{"formula": "H₃O⁺-assisted cleavage of the Si–N bond of Si(NH₂)₃-N(SiH₃)₂ (a Si3N4 model cluster) by HF in water", "case": "associative reaction path, 1 M etchant as a preformed complex, 3 added explicit waters", "xc": "DLPNO-CCSD(T)/CBS//B3LYP-D4 plus ωB97M-V/SMD solvation", "remark": "this method missed its lab check; in ωB97M-V/SMD it lies below a neighboring minimum, so is no barrier from that side", "ΔG(TS2, 2 H transfers) vs. separated reactants at 25 °C [kJ mol⁻¹]": -36.2, "ΔG(TS3, H transfer) vs. separated reactants at 25 °C [kJ mol⁻¹]": -88.2}